First-principles data

| Compound | System | Method | Remark | Result |
|---|---|---|---|---|
| the gas-phase dissociative ionization e⁻ + BMe(AsH3) → B(AsH3) + CH3⁺ + 2 e⁻ | - | B2GP-PLYP-D3(BJ)//ωB97X-D3(BJ) | not checked against measurements; a ground state's spin is unsure | thermochemical threshold at 0 K 13.47 eV |
| In-Ga-Zn oxide (amorphous, 10:1:1 metal atomic ratio) | O atom (bonded to 2 In and 2 Zn at 1.98 to 2.14 Å), non-defective cell, melt-quench realization 4 | DFT (r2SCAN) | such values missed their lab check; a learned potential made the glass | C_Q (e²qQ/h) of ¹⁷O -1.79 MHz; quadrupolar asymmetry parameter ηQ 0.70 |
| self-trapped holes (a peroxide at charge +2) in amorphous In-Ga-Zn oxide (In:Ga:Zn = 2:1:2) | on atoms within a few Å of an O site at the top of the valence band, originally bonded to In at 2.02 Å, In at 2.08 Å, Zn at 2.14 Å, Fermi level at the conduction band minimum, against the perfect film | DFT (r2SCAN) | a learned potential made the glass; not checked against measurements, and a related check on crystals missed; a single hole may be bound too weakly; one site in one model; includes a lasting rearrangement of the glass; the holes would rather be in the valence band | charged-state formation energy (q = +1) 1.21 eV |
| the reaction Ti(cyclo[CCHCHCHCH])(Cp)* → Ti(Cp)* + cyclo[CCHCHCHCH]* on Si-terminated TiSi(210) (axes b < c < a) | - | r2SCAN+rVV10//rev-vdW-DF2 | the same calculation in rev-vdW-DF2 missed its lab check | reaction barrier measured from the adsorbed reactant 0.34 eV |
| Hf0.5Zr0.5O2 in the tetragonal P42/nmc structure with Ga replacing 12.5% of the cations, charge-balanced by vacancies on 3.12% of the O sites | Hf14Zr14Ga4O62 SQS supercell, one configuration, matched to the polar phase's (111) plane at 0% biaxial strain, own lowest-energy orientation | HSE06 on r2SCAN+rVV10 geometries | not checked against measurements; the tetragonal cell is distorted, and is tetragonal only on average | theoretical energy band gap (counting any defect levels) 5.38 eV |
| SiO2 (amorphous, Si-CH3 surface density 4.1/nm²) | reaction Mo(CO)6 → Mo(CO)5* + CO, surface cell area 1.45 nm², p = 10 Pa | transition-state theory on HSE06-D3(BJ)//r2SCAN+rVV10 | r2SCAN+rVV10 missed its lab check on sticking probabilities; may include the release of crowding strain; one patch of a glass that a learned potential made; the slab may have a lower form | log10 of the net rate per site in s⁻¹ at 150 °C, ignoring competing reactions -8.0; log10 of the net rate per site in s⁻¹ at 250 °C, ignoring competing reactions -6.3; log10 of the net rate per site in s⁻¹ at 350 °C, ignoring competing reactions -5.1; log10 of the net rate per site in s⁻¹ at 450 °C, ignoring competing reactions -4.3 |
| reaction Mo(CH2CHCH2)Cp(CO)* → Mo(CH2CHCH2)(CO)* + (Cp)* on Mo(111) | - | optB88-vdW//rev-vdW-DF2 | the same calculation in rev-vdW-DF2 missed its lab check; DFT didn't follow the whole path | reaction barrier measured from the adsorbed reactant 0.46 eV |
| the reaction Rh(cod)(Cp)* + O* → Rh(cyclo[CCHCHCHCH])(cod)* + OH* on Rh(111) precovered with 7.6 O per nm² | 1.57 nm² cell, cod: 1,5-cyclooctadiene | RPBE//rev-vdW-DF2 | the layer rearranges into a higher form than its reference, and a lower one may exist; the search may have missed a lower arrangement of the layer; the clean surface's cell may differ in width | TS energy shift, covered minus clean surface, gas-referenced 0.59 eV |